DFT results

Cs₃I₉Pb₂Sn (space group P-3m1, no. 164) | r2SCAN meta-GGA (remark: doubtful: the cell and its end members may not have kept one structure) | mixing energy relative to CsSnI₃ and CsPbI₃ in the Pm-3m structure: 1.060 meV per atom
Cs₄I₁₂PbSn₃ (space group Im-3m, no. 229) | PET-MAD-S 1.6 (machine-learned potential) (remark: doubtful: the cell and its end members may not have kept one structure) | mixing energy relative to CsSnI₃ and CsPbI₃ in the Pm-3m structure: 1.542 meV per atom